DFT results

C2In2TaTi3 (P3m1, No. 156) was studied in r2SCAN, where its magnetic moment per atom equals 0.0 μB/atom.

Within r2SCAN, Ca2ScAsO6 (P21/c) is found to have a magnetic moment per atom of 0.0 μB/atom.

Al2PaZn2 (I4/mmm, No. 139) was studied in r2SCAN, where its magnetic moment per atom equals 0.2 μB/atom.

GaN4RaRe (I-4, No. 82) was studied in r2SCAN, where its magnetic moment per atom equals 0.0 μB/atom.

RbBi2 (Fd-3m) was studied in r²SCAN+rVV10, where its magnetic moment per atom equals 0.0 μB/atom.

Within r²SCANh, FKO2Se (Pc, No. 7) is found to have a magnetic moment per atom of 0.0 μB/atom.

Within r2SCAN, GeVZr (P4/nmm, No. 129) is found to have a magnetic moment per atom of 0.0 μB/atom.

Within r2SCAN, CaLa2O6Sn (R-3, No. 148) is found to have a magnetic moment per atom of 0.0 μB/atom.

Within r²SCAN+rVV10, AsTeZr (P4/nmm, No. 129) is found to have a magnetic moment per atom of 0.0 μB/atom.

Li2MgSn2 (I4/mmm) was studied in PBE, where its magnetic moment per atom equals 0.0 μB/atom.

Within r²SCAN+rVV10, GaH2O4Sc (Pm, No. 6) is found to have a magnetic moment per atom of 0.0 μB/atom.

CuPaRh2 (P4/mmm, No. 123) was studied in PBEsol, where its magnetic moment per atom equals 0.0 μB/atom.

Within r²SCAN+D4, AsS3Sb (Pna2_1, No. 33) is found to have a magnetic moment per atom of 0.0 μB/atom.

Within r2SCAN, LaNiPt4 (P-6m2, No. 187) is found to have a magnetic moment per atom of 0.0 μB/atom.

Within r2SCAN, Li2SrMg3 (P6/mmm) is found to have a magnetic moment per atom of 0.0 μB/atom.

IInSnTe (Pm, No. 6) was studied in r²SCAN+rVV10, where its magnetic moment per atom equals 0.0 μB/atom.